the ZrSi2-type HfGe₂(1 0 0) surface (9.5 Å thick film) was studied in DFT-PBEsol (remark: doubtful: the cell's symmetry or starting geometry may have kept it from a lower structure), where its surface formation energy equals 1.79 J/m².

A (112̄0)-oriented surface of magnesium nickel oxide (Mg₂NiO₃) [No. 164] (4.5 Å thick film) was studied in r2SCAN+rVV10, where its surface formation energy equals 2.66 J/m².

Within r2SCAN+SOC, the intermetallic Pt₂Ag(0001) surface [No. 164] (14.0 Å thick film) (remark: doubtful: it includes the strain energy of another functional's geometry) is found to have a surface formation energy of 1.20 J/m².

Within DFT-HSE06, the (110) surface of NiCuAl2 [Fm-3m] (10.3 Å film) (remark: doubtful: it includes the strain energy of another functional's geometry) is found to have a surface formation energy of 1.42 J/m².

Within DFT-HSE06, the (110) surface of NbNi2Sn [Fm-3m] (10.8 Å film) (remark: doubtful: it includes the strain energy of another functional's geometry) is found to have a surface formation energy of 1.70 J/m².

the intermetallic Mg₆RhAg₂(0001) surface [No. 164] (8.7 Å thick film) was studied in DFT-HSE06 (remark: doubtful: it includes the strain energy of another functional's geometry), where its surface formation energy equals 0.90 J/m².

the Ag1 Sb1 Se3(1 0 0) surface [No. 12] (20.4 Å thick film) was studied in DFT-HSE06 (remark: doubtful: it includes the strain energy of another functional's geometry), where its surface formation energy equals 0.27 J/m².

the Al2 Cs2 P2 S1(0 1 0) surface [No. 12] (9.9 Å thick film) was studied in PET-OMAD-S (machine-learned potential), where its surface formation energy equals 0.48 J/m².

the Te(3 1 1) surface [No. 221] (10.5 Å thick film) was studied in DFT-PBEsol (remark: doubtful: the cells may differ in a second way, such as a distortion that only some of them made, so their differences needn't come from the stated change), where its surface formation energy equals 0.28 J/m².

A (101̄0)-oriented surface of sodium thallium chromium chloride (NaTl₂CrCl₆) [No. 164] (11.9 Å thick film) was studied in DFT-PBEsol, where its surface formation energy equals 0.08 J/m².

A (0 1 0)-oriented surface of scandium molybdenum boride (ScMoB₂) [No. 38] (6.5 Å thick film) was studied in DFT-r2SCAN, where its surface formation energy equals 3.22 J/m².

the intermetallic Ba₈ZnGa₂(1 1 0) surface [No. 12] (11.0 Å thick film) was studied in DFT-PBEsol, where its surface formation energy equals 0.48 J/m².

A (112̄0)-oriented surface of yttrium tin carbide (Y₂SnC) [No. 166] (7.2 Å thick film) was studied in PET-OMat-S (machine-learned potential), where its surface formation energy equals 0.98 J/m².

Within r2SCAN+D3(BJ)-ATM, the (100) surface of LaS2 [Pnma] (12.1 Å film) is found to have a surface formation energy of 1.16 J/m².

Within DFT-r2SCAN, the intermetallic BaCaZn(1 1 0) surface [No. 129] (8.1 Å thick film) is found to have a surface formation energy of 0.47 J/m².

Within DFT-r2SCAN, a (112̄0)-oriented surface of lutetium thallium sulfide (LuTlS₂) [No. 166] (3.9 Å thick film) is found to have a surface formation energy of 0.53 J/m².

the intermetallic Nb₂Rh(1 0 1) surface [No. 140] (8.0 Å thick film) was studied in vdW-DF-C09 (remark: doubtful: it includes the strain energy of another functional's geometry), where its surface formation energy equals 2.90 J/m².

Within DFT-r2SCAN, a (0001)-oriented surface of chromium carbide (Cr₃C₂) [No. 167] (4.5 Å thick film) (remark: doubtful) is found to have a surface formation energy of 2.83 J/m².

Within PET-MAD-S 1.6 (machine-learned potential), a (101̄0)-oriented surface of platinum arsenide (PtAs) [No. 194] (6.7 Å thick film) is found to have a surface formation energy of 0.66 J/m².

the Ca1 O6 Sn1 Te1(112̄0) surface [No. 149] (5.3 Å thick film) was studied in DFT-r2SCAN, where its surface formation energy equals 1.41 J/m².

the Ge1 O4 Ra2(1 0 0) surface [No. 139] (10.1 Å thick film) was studied in DFT-PBEsol, where its surface formation energy equals 0.89 J/m².

Within DFT-PBEsol, the L21 TiRu₂Si(1 1 0) surface (18.9 Å thick film) is found to have a surface formation energy of 2.76 J/m².

Within DFT-r2SCAN, the (100) surface of Cs3AgF4 [Immm] (8.1 Å film) is found to have a surface formation energy of 0.27 J/m².

the Ag2 Ge1 Hg1 Se4(1 0 0) surface [No. 121] (5.9 Å thick film) was studied in SevenNet-0 (machine-learned potential), where its surface formation energy equals 0.27 J/m².